PW91 run on SnGeBi₂Sb₂Te₈ [P2, monoclinic] (remark: doubtful: it includes the strain energy of another functional's geometry) finished: enthalpy of mixing ΔH_mix from the P2 end members GeBiSbTe₄ and SnBiSbTe₄ = 2.602 meV per atom